Simulation summary

r2SCAN run on Co4Pt [Imma] finished: states at the Fermi level per eV per atom of its element (Co 3d) = 0.63, states at the Fermi level per eV per atom of its element (Pt 5d) = 0.20
r2SCAN run on Ca3Rh2(SeO3)6 [R-3c, rhombohedral] finished: calculated band gap = 2.18 eV
r2SCAN run on intermetallic CaZn13 [Fm-3c, cubic] finished: shear modulus = 53.1 GPa, Young's modulus = 132 GPa, Poisson ratio = 0.25, density = 6.80 g/cm³, hydrostatic bulk modulus = 87.2 GPa, universal anisotropy index = 0.27
r2SCAN with spin–orbit coupling run on SrPb2Se3 (strontium lead selenide) [Immm, orthorhombic] finished: valence spin splitting = 0.00 meV, valence spin splitting coefficient α = 0.00 eV Å, conduction spin splitting = 0.00 meV, conduction spin splitting coefficient α = 0.00 eV Å
r2SCAN+U run on CoFeTa4O12 (cobalt iron tantalum oxide) [Cmmm, orthorhombic] finished: shear modulus = 89.9 GPa, Young's modulus = 235 GPa, Poisson ratio = 0.31, density = 8.23 g/cm³, hydrostatic bulk modulus = 205 GPa, universal anisotropy index = 1.2
r2SCAN+rVV10 shifted to the HSE06 gap run on Ba6Bi3P (barium bismuth phosphide) [P2_1/c, monoclinic] finished: refractive index at 589 nm (nearly perpendicular to the bc plane) = 3.62, refractive index at 589 nm (along b) = 3.83, refractive index at 589 nm (at 6° from c) = 3.81
r2SCAN+rVV10 run on Rb5O2Br [Cmcm, orthorhombic] finished: electron mass (along b) = 0.35 m_e, electron mass (along c) = 0.46 m_e, electron mass (along a) = 0.47 m_e
r2SCAN run on K2Y2Sb2S9 [Pba2] finished: mean Bader charge (K) = 0.83 e, mean Bader charge (Y) = 2.01 e, mean Bader charge (Sb) = 1.27 e, mean Bader charge (S) = -0.92 e